- SiS2, 2D form, bilayer, 0° twist, S over deeper-lying S: HSE06+D3 calculated direct gap Eg,dir 2.945 eV, interlayer binding energy of the bilayer 0.235 J/m2
- calcium indium sulfide Ca2In2S5, 2D form: evGW0@PBEsol calculated direct gap Eg,dir 2.661 eV
- ZnSnO3, sheet: HSE06+D3(BJ) calculated direct gap Eg,dir 0.302 eV
- MgSnSi2O6, 2D form: HSE06+D3 calculated direct gap Eg,dir 4.844 eV
- tin zinc sulfide SnZnS2, 2D form: HISS calculated direct gap Eg,dir 2.169 eV
- Pb2Bi2S5, sheet, two layers, parallel, S over a deeper S: rev-vdW-DF2 calculated direct gap Eg,dir 0.765 eV
- NiO2, sheet, two layers, turned 180°, O over O: HISS calculated direct gap Eg,dir 3.675 eV
- VSe2H, sheet: r2SCAN+D3(BJ) calculated direct gap Eg,dir 1.951 eV
- PbZnSeTe, 2D form, double layer, 180° relative rotation, Se facing a hollow of the other layer: vdW-DF3-opt1 calculated direct gap Eg,dir 1.072 eV
- LuOBr, 2D form, double layer, interlayer rotation 180°, Br at the O top site: mBEEF calculated direct gap Eg,dir 4.905 eV
- ordered GeSe0.5Te0.5, 2D form: rev-vdW-DF2 calculated direct gap Eg,dir 1.169 eV
- SnAt2, 2D form: rVV10 calculated direct gap Eg,dir 2.002 eV
- Sb2SSe2, 2D form: MGGAC calculated direct gap Eg,dir 1.133 eV